(110) Pd$_4$GeSb surface (Pnma, orthorhombic) by r²SCAN -> surface energy σ 1.0 J/m2
ZnSnN2 (P3m1), (11-20) surface by r²SCAN -> surface energy σ 1.5 J/m2